bilayer of GaSe-type GaInSe2 (Se-Ga-In-Se from the bottom) on GaSe-type GaInSe2 (Se-In-Ga-Se from the bottom) in AbbA BccB stacking, stacking listed bottom to top, anions in uppercase by rev-vdW-DF2 with spin-orbit coupling (remark: not checked against measurements) => V_top − V_bottom (mean electrostatic potential at each layer's atoms) -22.8 mV